Relaxed structures from a DFT study of the reaction O-SiH2(SiH3)* + H2O → O-SiH2(OH)* + SiH4 (co-reactant's ligand exchange; following O-H* + Si3H8 → O-SiH2(SiH3)* + SiH4; the grafted Si is bonded to one O of the surface) on α-cristobalite SiO2(101) with 4.9 single silanols per nm²

They can include metastable forms, forms that only their symmetry keeps from distorting, and reference structures, such as a clean host or a free molecule. Many lattices were held, and may come from another functional. Learned potentials proposed many of the starting structures, and made any amorphous part.

A slab (18 H, 65 O and 33 Si atoms), relaxed in r2SCAN+rVV10 with the first 40 atoms held:
116
Lattice="12.8567 0 0 -2.0524 12.6918 0 0 0 25" pbc="T T F"
H 7.08 2.814 6
H 3.353 5.987 6
H -0.375 9.16 6
H 8.755 12.333 6
H 1.73 0.184 6.474
H 10.859 3.357 6.474
H 7.132 6.53 6.474
H 3.405 9.703 6.474
O 5.86 1.102 7.332
O 2.133 4.275 7.332
O 11.262 7.448 7.332
O 7.535 10.621 7.332
Si 6.589 2.542 7.355
Si 2.862 5.715 7.355
Si -0.866 8.888 7.355
Si 8.264 12.061 7.355
Si 2.254 0.294 7.843
O 9.266 0.518 7.774
Si 11.383 3.467 7.843
O 5.539 3.691 7.774
Si 7.656 6.64 7.843
O 1.812 6.864 7.774
Si 3.929 9.813 7.843
O 10.942 10.037 7.774
O 0 2.816 7.898
O 9.129 5.989 7.898
O 5.402 9.162 7.898
O 1.675 12.335 7.898
Si 5.232 0.017 8.345
O 2.383 1.84 8.29
Si 1.505 3.19 8.345
O 11.512 5.013 8.29
Si 10.634 6.363 8.345
O 7.785 8.186 8.29
Si 6.907 9.536 8.345
O 4.058 11.358 8.29
O 7.806 2.577 8.414
O 4.078 5.75 8.414
O 0.351 8.923 8.414
O 9.48 12.096 8.414
Si 9.109 1.723 8.85
Si 1.644 8.063 8.849
Si 10.781 11.239 8.848
O 10.41 2.678 8.864
Si 5.377 4.892 8.858
O 6.68 5.849 8.865
O 2.955 9.012 8.87
O -0.772 12.192 8.867
O 5.284 0.634 9.839
O 1.55 3.842 9.817
O 10.664 7.022 9.817
O 6.908 10.127 9.849
O 1.364 7.489 10.33
O 10.573 10.669 10.346
O 8.945 1.154 10.352
O 5.197 4.316 10.359
O 0.142 2.123 11.201
O 9.215 5.347 11.208
O 1.841 11.612 11.249
Si 4.644 0.354 11.291
Si 0.898 3.554 11.257
Si 10.017 6.751 11.263
Si 6.307 9.919 11.332
O 5.532 8.51 11.439
O 3.598 1.537 11.632
O -0.15 4.728 11.611
O 9.002 7.95 11.645
O 5.313 11.148 11.664
Si 1.936 7.617 11.837
Si 9.456 1.39 11.872
Si 5.68 4.506 11.897
O 3.403 6.958 11.871
Si -1.732 10.861 11.856
O -0.265 10.217 12.01
O 10.919 0.756 12.118
O 7.167 3.908 12.113
O 9.576 2.955 12.246
O 5.771 6.058 12.322
O 2.09 9.168 12.278
Si 1.273 10.556 12.345
O -1.606 12.418 12.262
O 5.79 0.379 12.439
Si 12.473 1.109 12.358
O 2.065 3.568 12.375
Si 8.705 4.312 12.355
O 11.188 6.747 12.378
Si 4.861 7.398 12.424
O 7.524 9.991 12.405
Si 3.372 2.691 12.75
Si -0.367 5.861 12.749
O 8.4 0.637 12.833
O 4.656 3.668 12.833
O 0.924 6.831 12.831
Si 8.83 9.106 12.758
O 10.11 10.08 12.843
Si 5.111 12.293 12.791
O -0.154 1.813 13.811
O 8.917 5.021 13.811
O 1.42 11.237 13.821
O 4.669 7.913 13.926
H 0.755 1.776 14.148
O 2.994 1.992 14.175
H 9.821 4.987 14.158
O -0.742 5.15 14.166
O 8.565 8.445 14.232
H -0.393 4.263 14.318
H 8.626 7.483 14.306
O 4.971 11.621 14.256
H 3.389 1.131 14.356
H 5.29 8.478 14.43
H 2.14 10.908 14.369
H 7.175 9.232 15.045
O 6.289 9.531 15.334
Si 5.943 11.127 15.485
H 7.193 11.916 15.484
H 5.149 11.289 16.714

A slab (18 H, 65 O and 33 Si atoms), relaxed in r2SCAN+rVV10 with the first 40 atoms held:
116
Lattice="12.8567 0 0 -2.0524 12.6918 0 0 0 25" pbc="T T F"
H 7.08 2.814 6
H 3.353 5.987 6
H -0.375 9.16 6
H 8.755 12.333 6
H 1.73 0.184 6.474
H 10.859 3.357 6.474
H 7.132 6.53 6.474
H 3.405 9.703 6.474
O 5.86 1.102 7.332
O 2.133 4.275 7.332
O 11.262 7.448 7.332
O 7.535 10.621 7.332
Si 6.589 2.542 7.355
Si 2.862 5.715 7.355
Si -0.866 8.888 7.355
Si 8.264 12.061 7.355
Si 2.254 0.294 7.843
O 9.266 0.518 7.774
Si 11.383 3.467 7.843
O 5.539 3.691 7.774
Si 7.656 6.64 7.843
O 1.812 6.864 7.774
Si 3.929 9.813 7.843
O 10.942 10.037 7.774
O 0 2.816 7.898
O 9.129 5.989 7.898
O 5.402 9.162 7.898
O 1.675 12.335 7.898
Si 5.232 0.017 8.345
O 2.383 1.84 8.29
Si 1.505 3.19 8.345
O 11.512 5.013 8.29
Si 10.634 6.363 8.345
O 7.785 8.186 8.29
Si 6.907 9.536 8.345
O 4.058 11.358 8.29
O 7.806 2.577 8.414
O 4.078 5.75 8.414
O 0.351 8.923 8.414
O 9.48 12.096 8.414
Si 10.775 11.239 8.846
Si 9.11 1.721 8.852
O 10.411 2.678 8.864
Si 5.379 4.892 8.854
O 6.679 5.85 8.864
Si 1.65 8.063 8.852
O 2.951 9.024 8.869
O -0.769 12.184 8.871
O 5.208 0.613 9.844
O 1.561 3.851 9.813
O 10.694 7.025 9.811
O 6.898 10.178 9.832
O 5.21 4.3 10.348
O 1.454 7.467 10.341
O 10.516 10.666 10.333
O 8.96 1.155 10.358
O 0.245 2.099 11.225
O 9.241 5.339 11.183
Si 10.029 6.751 11.248
Si 4.662 0.452 11.35
Si 0.934 3.564 11.265
O 5.49 8.555 11.326
Si 6.301 9.954 11.317
O 1.853 11.719 11.526
O -0.151 4.713 11.606
O 9.008 7.947 11.596
O 3.638 1.65 11.691
O 5.322 11.172 11.729
Si 11.086 10.816 11.835
Si 9.513 1.393 11.866
Si 5.729 4.536 11.868
Si 1.964 7.627 11.869
O -0.297 10.151 11.894
O 10.985 0.774 12.082
O 7.201 3.908 12.095
O 3.443 7.02 12.059
O 9.62 2.961 12.235
O 5.863 6.108 12.2
Si 8.741 4.31 12.337
O 2.064 9.189 12.283
O -1.589 12.362 12.27
O 5.915 0.561 12.357
Si 12.539 1.084 12.363
O 2.092 3.653 12.387
O 11.192 6.745 12.374
Si 4.968 7.442 12.389
O 7.513 9.956 12.388
Si 1.19 10.535 12.384
Si -0.364 5.854 12.739
Si 3.408 2.808 12.811
O 0.925 6.831 12.825
Si 8.801 9.056 12.758
O 10.099 10.028 12.845
Si 5.146 12.37 12.802
O 8.501 0.628 12.859
O 4.694 3.788 12.858
O -0.09 1.77 13.823
O 8.951 5.026 13.79
O 5.058 8.005 13.903
O 1.144 11.043 13.95
H 9.851 4.972 14.147
H 0.821 1.763 14.159
O -0.733 5.154 14.163
H 8.701 7.387 14.242
O 8.48 8.325 14.173
O 3.039 2.181 14.255
H -0.357 4.282 14.335
H 5.931 8.215 14.255
O 4.871 11.798 14.285
H 0.715 10.441 14.567
H 3.686 1.597 14.703
H 2.039 12.215 14.828
O 4.652 0.199 15.268
Si 4.123 12.38 15.622
H 6.881 0.875 16.142
H 4.093 11.266 16.589

A slab (18 H, 65 O and 33 Si atoms), relaxed in r2SCAN+rVV10 with the first 40 atoms held:
116
Lattice="12.8567 0 0 -2.0524 12.6918 0 0 0 25" pbc="T T F"
H 7.08 2.814 6
H 3.353 5.987 6
H -0.375 9.16 6
H 8.755 12.333 6
H 1.73 0.184 6.474
H 10.859 3.357 6.474
H 7.132 6.53 6.474
H 3.405 9.703 6.474
O 5.86 1.102 7.332
O 2.133 4.275 7.332
O 11.262 7.448 7.332
O 7.535 10.621 7.332
Si 6.589 2.542 7.355
Si 2.862 5.715 7.355
Si -0.866 8.888 7.355
Si 8.264 12.061 7.355
Si 2.254 0.294 7.843
O 9.266 0.518 7.774
Si 11.383 3.467 7.843
O 5.539 3.691 7.774
Si 7.656 6.64 7.843
O 1.812 6.864 7.774
Si 3.929 9.813 7.843
O 10.942 10.037 7.774
O 0 2.816 7.898
O 9.129 5.989 7.898
O 5.402 9.162 7.898
O 1.675 12.335 7.898
Si 5.232 0.017 8.345
O 2.383 1.84 8.29
Si 1.505 3.19 8.345
O 11.512 5.013 8.29
Si 10.634 6.363 8.345
O 7.785 8.186 8.29
Si 6.907 9.536 8.345
O 4.058 11.358 8.29
O 7.806 2.577 8.414
O 4.078 5.75 8.414
O 0.351 8.923 8.414
O 9.48 12.096 8.414
Si 9.11 1.722 8.85
Si 1.644 8.064 8.85
Si 10.779 11.239 8.846
O 10.41 2.679 8.864
Si 5.378 4.892 8.858
O 6.68 5.85 8.865
O 2.955 9.013 8.871
O -0.771 12.19 8.868
O 5.283 0.625 9.842
O 1.552 3.842 9.818
O 10.668 7.025 9.816
O 6.908 10.127 9.85
O 1.368 7.492 10.332
O 10.556 10.664 10.339
O 8.954 1.151 10.352
O 5.202 4.315 10.358
O 0.164 2.111 11.206
O 9.223 5.344 11.201
Si 4.659 0.364 11.305
Si 0.907 3.549 11.261
Si 10.023 6.749 11.261
Si 6.313 9.924 11.336
O 1.841 11.629 11.29
O 5.532 8.519 11.447
O 3.618 1.554 11.638
O -0.149 4.716 11.618
O 9.005 7.944 11.646
O 5.325 11.157 11.673
Si 1.939 7.615 11.84
Si -1.729 10.844 11.841
Si 9.472 1.389 11.869
Si 5.692 4.511 11.895
O 3.409 6.962 11.872
O -0.265 10.183 11.959
O 10.936 0.753 12.114
O 7.177 3.908 12.11
O 9.592 2.957 12.236
Si 8.717 4.309 12.349
O 5.784 6.065 12.312
O 2.08 9.163 12.3
Si 1.259 10.55 12.346
O -1.592 12.399 12.251
O 5.813 0.397 12.442
Si 12.492 1.092 12.357
O 2.075 3.575 12.379
O 11.195 6.744 12.374
Si 4.868 7.399 12.426
O 7.536 9.991 12.404
Si -0.364 5.856 12.749
O 8.42 0.645 12.836
Si 3.387 2.705 12.756
O 4.668 3.684 12.84
O 0.931 6.82 12.831
Si 8.837 9.101 12.759
O 10.123 10.068 12.843
Si 5.128 12.302 12.802
O -0.131 1.784 13.814
O 8.929 5.017 13.805
O 1.388 11.251 13.813
O 4.68 7.897 13.935
H 0.782 1.759 14.141
H 9.834 4.991 14.149
O 3.009 2.011 14.183
O -0.746 5.158 14.171
O 8.576 8.44 14.234
H -0.38 4.283 14.346
H 8.601 7.475 14.296
O 5.005 11.64 14.268
H 3.45 1.181 14.395
H 5.294 8.474 14.434
H 1.583 10.676 14.557
H 7.18 9.235 15.043
O 6.293 9.524 15.335
Si 5.936 11.117 15.508
H 7.186 11.904 15.571
H 5.111 11.246 16.721

A slab (18 H, 65 O and 33 Si atoms), relaxed in r2SCAN+rVV10 with the first 40 atoms held:
116
Lattice="12.8567 0 0 -2.0524 12.6918 0 0 0 25" pbc="T T F"
H 7.08 2.814 6
H 3.353 5.987 6
H -0.375 9.16 6
H 8.755 12.333 6
H 1.73 0.184 6.474
H 10.859 3.357 6.474
H 7.132 6.53 6.474
H 3.405 9.703 6.474
O 5.86 1.102 7.332
O 2.133 4.275 7.332
O 11.262 7.448 7.332
O 7.535 10.621 7.332
Si 6.589 2.542 7.355
Si 2.862 5.715 7.355
Si -0.866 8.888 7.355
Si 8.264 12.061 7.355
Si 2.254 0.294 7.843
O 9.266 0.518 7.774
Si 11.383 3.467 7.843
O 5.539 3.691 7.774
Si 7.656 6.64 7.843
O 1.812 6.864 7.774
Si 3.929 9.813 7.843
O 10.942 10.037 7.774
O 0 2.816 7.898
O 9.129 5.989 7.898
O 5.402 9.162 7.898
O 1.675 12.335 7.898
Si 5.232 0.017 8.345
O 2.383 1.84 8.29
Si 1.505 3.19 8.345
O 11.512 5.013 8.29
Si 10.634 6.363 8.345
O 7.785 8.186 8.29
Si 6.907 9.536 8.345
O 4.058 11.358 8.29
O 7.806 2.577 8.414
O 4.078 5.75 8.414
O 0.351 8.923 8.414
O 9.48 12.096 8.414
Si 9.11 1.723 8.849
Si 1.644 8.064 8.85
Si 10.779 11.239 8.847
O 10.41 2.679 8.864
Si 5.378 4.892 8.858
O 6.68 5.849 8.865
O 2.955 9.013 8.871
O -0.771 12.191 8.868
O 5.283 0.625 9.843
O 1.552 3.841 9.818
O 10.667 7.024 9.816
O 6.908 10.126 9.85
O 1.367 7.491 10.332
O 10.559 10.669 10.342
O 8.951 1.153 10.351
O 5.2 4.318 10.36
O 0.159 2.112 11.204
O 9.217 5.345 11.2
Si 4.653 0.36 11.303
Si 0.904 3.549 11.259
Si 10.018 6.749 11.259
Si 6.308 9.922 11.334
O 1.832 11.626 11.279
O 5.526 8.517 11.44
O 3.614 1.551 11.635
O -0.151 4.717 11.614
O 9.002 7.946 11.641
O 5.32 11.155 11.667
Si 1.934 7.615 11.842
Si -1.733 10.849 11.847
Si 9.466 1.391 11.869
Si 5.686 4.513 11.897
O 3.402 6.961 11.879
O -0.27 10.191 11.974
O 10.93 0.756 12.115
O 7.171 3.911 12.113
O 9.586 2.958 12.239
O 5.777 6.067 12.317
O 2.077 9.164 12.297
Si 1.259 10.552 12.347
O -1.599 12.404 12.261
O 5.804 0.387 12.443
Si 12.485 1.098 12.358
O 2.071 3.573 12.379
Si 8.712 4.312 12.35
O 11.188 6.742 12.375
Si 4.863 7.402 12.426
O 7.526 9.986 12.407
Si -0.369 5.854 12.748
O 8.411 0.644 12.833
Si 3.382 2.702 12.754
O 4.662 3.683 12.839
O 0.923 6.822 12.831
Si 8.832 9.099 12.758
O 10.114 10.071 12.843
Si 5.123 12.297 12.798
O -0.139 1.798 13.813
O 8.926 5.023 13.804
O 1.398 11.248 13.816
O 4.675 7.912 13.931
H 0.772 1.769 14.144
H 9.831 4.99 14.15
O 3.006 2.002 14.179
O -0.747 5.147 14.166
O 8.572 8.431 14.229
H -0.396 4.262 14.323
H 8.618 7.468 14.293
O 5.008 11.629 14.263
H 3.429 1.158 14.373
H 5.294 8.482 14.432
H 1.743 10.7 14.526
H 7.184 9.22 15.05
O 6.301 9.526 15.339
Si 5.975 11.127 15.486
H 7.238 11.898 15.483
H 5.195 11.303 16.722
